Calculated properties

## cubic Rb₂KInCl₆ (space group Fm3̄m)
r2SCAN+rVV10 results
density: 2.85 g/cm³
cohesive energy: 3.29 eV/atom

## orthorhombic Mg₆Pt (space group Cmcm)
r2SCAN results
density: 3.96 g/cm³
energy above competing phases: 7 meV/atom
cohesive energy: 2.62 eV/atom
states at Fermi level: 0.36 per eV per atom

## tetragonal antimony oxysulfide (space group P4/nmm)
r2SCAN+rVV10 results
density: 5.40 g/cm³
energy above competing phases: 69 meV/atom
cohesive energy: 3.55 eV/atom
lab value: Sb2OS2 (kermesite, P-1): density = 4.68 g/cm³ (specific gravity)

## monoclinic Hg₂Cd₃SeS₄ (space group Cm)
r2SCAN+rVV10 results
density: 6.07 g/cm³
energy above competing phases: 25 meV/atom
cohesive energy: 2.59 eV/atom

## LiSc2Au3 (space group P4/mmm)
r2SCAN results
density: 10.61 g/cm³
energy above competing phases: 10 meV/atom
cohesive energy: 4.06 eV/atom
states at Fermi level: 0.50 per eV per atom

## monoclinic TaNb₃V₄O₂₀ (space group Pm)
r2SCAN+rVV10 results
density: 3.56 g/cm³
energy above competing phases: 15 meV/atom
cohesive energy: 6.51 eV/atom

## tetragonal TaMo₄ (space group I4/m)
r2SCAN results
density: 11.69 g/cm³
energy above competing phases: 6 meV/atom
cohesive energy: 6.20 eV/atom
states at Fermi level: 0.43 per eV per atom

## tetragonal Cu₁₅Au₄Ge (space group P4/mmm)
r2SCAN results
density: 11.67 g/cm³
energy above competing phases: 10 meV/atom
cohesive energy: 3.82 eV/atom
states at Fermi level: 0.32 per eV per atom

## olivine-type Mg₂GeSe₄
r2SCAN results
density: 4.32 g/cm³
energy above competing phases: -15 meV/atom
cohesive energy: 3.48 eV/atom

## orthorhombic Sc₄InS₆ (space group Cmcm)
r2SCAN+rVV10 results
density: 3.62 g/cm³
energy above competing phases: 107 meV/atom
cohesive energy: 5.36 eV/atom
states at Fermi level: 0.27 per eV per atom

## trigonal Bi₄HgSe₇ (space group P3̄m1)
r2SCAN+rVV10 results
density: 7.85 g/cm³
energy above competing phases: 21 meV/atom
cohesive energy: 2.88 eV/atom

## rhombohedral ZnAlAsS (space group R3m)
r2SCAN results
density: 3.89 g/cm³
energy above competing phases: 3 meV/atom
cohesive energy: 3.52 eV/atom